DFT results

formula; case; functional; remark; result
reaction Mo(C6H6)2* → Mo(cyclo[CCHCHCHCHCH])(C6H6)* + H* on Mo(110) precovered with 4.6 H per nm²; cell cross-section 1.75 nm^2; RPBE//rev-vdW-DF2; -; "energy barrier for the surface reaction from the adsorbed initial state 0.82 eV; transition-state energy relative to that on the clean surface, both referenced to the gas phase 0.17 eV"
the reaction CH2CN* → CHCN* + H* on Al-terminated RuAl(100); -; r2SCAN+rVV10//rev-vdW-DF2; the same calculation in rev-vdW-DF2 missed its lab check; energy barrier for the surface reaction from the adsorbed initial state 1.51 eV
the reaction Al(dmap)I* → Al(dmap)* + I* on Al-terminated θ-CuAl2(001); dmap: 1-dimethylamino-2-propoxide; RPBE//rev-vdW-DF2; -; energy barrier for the surface reaction from the adsorbed initial state 0.34 eV
elementary step CH2CC* + * → CHCC* + H* on Cu(111); -; RPBE//rev-vdW-DF2; -; energy barrier for the surface reaction from the adsorbed initial state 1.54 eV
elementary step CH2CHCHCH* + * → CH2CHCHC* + H* on Ru(10-11); -; r2SCAN+rVV10//rev-vdW-DF2; the same calculation in rev-vdW-DF2 missed its lab check; energy barrier for the surface reaction from the adsorbed initial state 0.22 eV
loss of the CH3CH(CH2)CH3 ligand from Al(CH3CH(CH2)CH3)I2* to form AlI2* and CH3CH(CH2)CH3* on the Al-terminated (110) surface of Al3Ti; -; RPBE//rev-vdW-DF2; an adsorbate has partly split; energy barrier for the surface reaction from the adsorbed initial state 0.45 eV
the reaction CH3CH2CH3* → CH3CH2CH2* + H* on Al/Rh-terminated RhAl(110); -; rev-vdW-DF2; this method missed its lab check; "energy barrier for the surface reaction from the adsorbed initial state 0.83 eV; Ea,app (from the gas-phase reactant) 0.45 eV"
Al(N(CH3)3)* → Al* + N(CH3)3* on the Rh(111) surface; -; optB88-vdW//rev-vdW-DF2; the same calculation in rev-vdW-DF2 missed its lab check; energy barrier for the surface reaction from the adsorbed initial state 1.07 eV